Calculations on an atomically thin sheet of BrOTi (space group Pmmn) (1 layer) with DFT-LDA yield a work function of 5.15 eV.

With GGA-PBEsol, we obtain for LaPd5 (space group P6/mmm) a density of states within about 0.4 eV of the Fermi level of 0.725 states/eV per atom.

Calculations on the (0001) face of Mo2Nb2W (space group R-3m) (13.8 Å film) with GGA-PBE (remark: doubtful: it includes the strain energy of another functional's geometry) yield a surface energy of 3.24 J/m2.

With rigid-ion Morse (force field), we obtain for GeO8Ti3 (space group P2) an energy of mixing from GeO2 and TiO2 in the Pbcn structure of 5.734 meV/atom.

Calculations on the V_Re^0 defect (site 2 of 2) in C14 Laves phase Re2Zr (36-atom cell, Zr-rich) with GGA-PBEsol (remark: doubtful: it includes the strain energy of another functional's geometry) yield a defect formation energy of 3.23 eV.

Calculations on the (010) surface of HfZrSi2 (space group Pmc21) (15.9 Å film) with SevenNet-0 (machine-learned potential) yield a surface energy of 2.11 J/m2.

With GGA-PBEsol, we obtain for Ag substituting for Sn in PbSnSTe (space group R3m) (1 in 7) a lattice constant a of 4.288 Å, a lattice constant c of 20.79 Å, a mean distance from the doped site to its 6 nearest neighbours of 2.904 Å and a change in volume per atom of -2.215 %.

Calculations on Ge3STe2 (space group Cm) with GGA-PBEsol yield a transverse speed of sound in a polycrystal of 2.316 km/s and an elastic Debye temperature of 265.4 K.

With PBEsol0, we obtain for ordered Sc0.25In0.5Al0.25N (space group Pmmm) a theoretical band gap of 2.54 eV.

With GGA-PBE, we obtain for FeSTe (space group Pmn2_1) a mean electron mass of 1.40 m_e.

Calculations on IrMoO5 (space group Amm2) with GGA-PBE yield a bulk modulus of 198 GPa.

Calculations on Ga2Al4SbPAs4 (space group C222) with MACE-MPA-0 (machine-learned potential) yield a transverse speed of sound in a polycrystal of 2.934 km/s and an elastic Debye temperature of 338.6 K.

With GGA-PBE, we obtain for the (11-20) face of C2TaTi (space group R-3m) (4.6 Å film) a density of states within about 0.2 eV of the Fermi level of 0.537 states/eV per atom.

Calculations on the (001) face of FeB-type HfSi (13.0 Å film) with r²SCAN yield a density of states within about 0.2 eV of the Fermi level of 0.565 states/eV per atom.

With GGA-PBEsol, we obtain for the (11-20) face of Al2As3B (space group P3m1) (5.7 Å film) an ionization energy of 4.58 eV.

With GGA-PBE, we obtain for CNb (space group F-43m) a density of states within about 0.4 eV of the Fermi level of 0.501 states/eV per atom.

With GGA-PBEsol, we obtain for the V_Si^0 defect in C11b Si2W (27-atom cell, W-rich) a defect formation energy of 2.20 eV.

Calculations on the V_B^0 defect in calcite-type BGaO3 (40-atom cell) with HSE06@PBE yield a theoretical widest gap near the Fermi level of 3.183 eV, a theoretical gap between filled and empty levels of 0.916 eV, a net spin moment of the cell of 3 μB and a largest spin moment on one atom of 0.519 μB.

With WC, we obtain for AsSe3Tl3 (space group R3m) an energy of formation of -0.25 eV/atom.

Calculations on the (110) face of B2 CoFe (11.9 Å film) with PET-OMat-S (machine-learned potential) yield a surface energy of 2.31 J/m2.

Calculations on the (11-20) face of WC-type NNb (8.9 Å film) with GGA-PBE yield a mean distance to the nearest neighbour of 2.159 Å, a distance between the film's outermost nuclei of 7.211 Å and a shortest distance between two atoms of 2.056 Å.

With rev-vdW-DF2, we obtain for BiGe2Sb3Te8 (space group Pm) a volume of 31.6 Å³/atom.

With GGA-PBE, we obtain for ordered Hg0.5Zn0.5Te0.5Se0.5 (space group P3m1) a bulk modulus of 40 GPa.

Calculations on K2MnTe2 (space group Ibam) with BLYP yield a largest spin moment on one atom of 4.218 μB.